Q: What does DFT-HSE06 give for a defect pair of Zn incorporated on the Al sublattice and S incorporated on the N sublattice (Zn_Al–S_N) in AlN (charge +1, spin 1/2, about Cs symmetry, nucleus: N with 3 Al at 1.91 Å and 1 Zn at 2.14 Å, with the most spin)?
A: The isotropic ¹⁴N hfcc is 16.5 MHz, the nitrogen-14 anisotropic hyperfine parameter (A∥ − a)/2 is 28.6 MHz, the quadrupolar coupling constant CQ for nitrogen-14 is 5.26 MHz, the EFG asymmetry parameter η is 0.02, the N↑ − N↓ in the atom's Voronoi cell is 0.593 electrons and the l = 0 projected spin population in the atom's PAW sphere is 0.014 electrons.